{"formula": "dissociation of SiClF₂* into SiF₂* and Cl* on Si-terminated hexagonal MoSi₂(101̄1)", "xc": "rev-vdW-DF2", "remark": "the saddle has no imaginary mode on a rigid slab", "Si-Cl distance in the transition state (breaking bond) [Å]": 2.52, "net Bader charge on the adsorbate in the transition state [e]": -0.61, "zero-point correction to the forward barrier [eV]": -0.02}
{"formula": "the reaction SiCl3OCH(CH3)2* → SiCl2OCH(CH3)2* + Cl* on Si/Ti-terminated C54-TiSi2(131) (axes a < b < c)", "xc": "rev-vdW-DF2", "Si-Cl distance in the transition state (breaking bond) [Å]": 2.17, "magnitude of the transition state's imaginary frequency (rigid slab) [cm-1]": 122, "net Bader charge on the adsorbate in the transition state [e]": -0.30, "zero-point correction to the forward barrier [eV]": -0.02}